First-principles data

Within r2SCAN+rVV10//rev-vdW-DF2, an adlayer of atomic Sc on Sc/Si-terminated ScSi(010) (axes c < a < b) (1.16 nm² cell) (remark: not checked against measurements; lies above a mixture of thinner and denser layers in rev-vdW-DF2) is found to have a mean formation energy per adsorbate under Sc-rich conditions (μ_Sc of the bulk solid) at 8.6 nm⁻² of 0.27 eV.